Computed values

We ran SevenNet-0 (machine-learned potential) on C1 Cr2 N1 Nb1 Ru1 (Pm) ((001) in-plane biaxial strain of -1%) (remark: doubtful: it relaxed to a cell whose proportions differ from the given one's by over 8%) and found that its cell volume per atom is 11.4 Å³ per atom.
We ran LDA on ordered Sb2Se1.5Te1.5 (Pm) (under uniaxial strain of -1% in the [100] direction) and found that its cell volume per atom is 29.4 Å³ per atom.